Computed values

HSE06 run on Mg5SbZn3S9 (space group P1), far configuration finished: lattice parameter a = 8.857 Å, cell length b = 8.870 Å, length of lattice vector c = 11.26 Å, shortest Sb–Sb distance = 5.274 Å
HSE06 run on ramsdellite TiO2 (space group Pnma), Pb substituting for Ti, 1 in 8 finished: lattice parameter a = 9.617 Å, cell length b = 3.004 Å, length of lattice vector c = 4.944 Å, average distance from the dopant site to its 6 nearest neighbors = 2.129 Å, volumetric strain based on volume per atom = 4.806 %
r2SCAN run on LiScAuAl (space group F-43m), Lu substituting for Sc, 1 in 8 finished: lattice parameter a = 6.421 Å, average distance from the dopant site to its 8 nearest neighbors = 2.824 Å, volumetric strain based on volume per atom = 0.954 %
r2SCAN run on InSnBi (space group P3m1) finished: lattice parameter a = 3.458 Å, length of lattice vector c = 8.309 Å, crystal density = 8.537 g/cm^3, mean NN distance = 3.356 Å, shortest interatomic distance = 3.311 Å
r2SCAN run on WPt6Ni (space group P4/mmm) finished: lattice parameter a = 3.922 Å, length of lattice vector c = 7.700 Å
r2SCAN run on Y8Ge5S (space group I-4) finished: lattice parameter a = 8.738 Å, length of lattice vector c = 8.855 Å
r2SCAN run on LuScHfO5 (space group Cmc21) finished: lattice parameter a = 3.968 Å, cell length b = 10.55 Å, length of lattice vector c = 10.77 Å
r2SCAN run on MgLaSn2 (space group I-42m), Sr_La defect (12-fold site), 1-in-8 replacement finished: lattice parameter a = 8.370 Å, length of lattice vector c = 12.59 Å, average distance from the dopant site to its 12 nearest neighbors = 3.478 Å, volumetric strain based on volume per atom = 0.341 %
r2SCAN run on CuZnBi, Se_Bi defect in a sheet, 1-in-8 replacement finished: lattice parameter a = 3.205 Å, cell length b = 3.925 Å, vertical distance between the top and bottom atoms = 6.417 Å, average distance from the dopant site to its 6 nearest neighbors = 2.767 Å, change in the in-plane area per atom = 0.020 %
r2SCAN run on MgCdSi2P4 (space group I-4), Zn substituting for Cd, 1 in 4 finished: lattice parameter a = 5.654 Å, length of lattice vector c = 10.37 Å, average distance from the dopant site to its 4 nearest neighbors = 2.446 Å, volumetric strain based on volume per atom = -1.307 %
r2SCAN run on Au2BrI, Cl substituting for I in a sheet, 1 in 9 finished: lattice parameter a = 5.935 Å, cell length b = 6.149 Å, vertical distance between the top and bottom atoms = 4.231 Å, average distance from the dopant site to its 2 nearest neighbors = 2.356 Å, change in the in-plane area per atom = -0.475 %
r2SCAN run on Mg3BN3 (space group P4/mmm), Fe_B defect, 1-in-8 replacement finished: lattice parameter a = 3.086 Å, length of lattice vector c = 7.882 Å, average distance from the dopant site to its 2 nearest neighbors = 1.772 Å, volumetric strain based on volume per atom = 0.598 %
r2SCAN run on YMnCo4 (space group F-43m), Re substituting for Mn, 1 in 4 finished: lattice parameter a = 6.939 Å, average distance from the dopant site to its 16 nearest neighbors = 2.892 Å, volumetric strain based on volume per atom = -0.060 %
r2SCAN run on RuCoAl2 (space group P4mm), Fe_Co defect (site 3 of 3), 1-in-12 replacement finished: lattice parameter a = 2.912 Å, length of lattice vector c = 17.47 Å, average distance from the dopant site to its 8 nearest neighbors = 2.482 Å, volumetric strain based on volume per atom = 0.009 %
r2SCAN run on Ru, As_Ru defect, 1-in-36 replacement finished: lattice parameter a = 2.705 Å, length of lattice vector c = 4.270 Å, average distance from the dopant site to its 12 nearest neighbors = 2.710 Å, volumetric strain based on volume per atom = 0.316 %
r2SCAN run on BaPd2Al5 (space group Immm) finished: lattice parameter a = 4.207 Å, cell length b = 7.347 Å, length of lattice vector c = 10.27 Å, crystal density = 5.074 g/cm^3, mean NN distance = 2.604 Å, shortest interatomic distance = 2.382 Å